compound, case, functional, remark, long-range migration barrier from the deepest site (charge +1) [eV]
H interstitial defect in amorphous InGaZnO4, "number of atoms: 168, sample index: 6", HISS, "a learned potential made the glass; the activation energy is too high, to judge by measurements", 1.38